alumina (0001) (R-3c)/erbium oxyselenide (0001) (P-3m1); r2SCAN+rVV10; work of separation 1.24 J/m²; shortest distance across 1.80 Å; interface dipole 0.265 eV
W2ReC3 (P-6m2); r²SCAN; net magnetic moment 0.00 μB/atom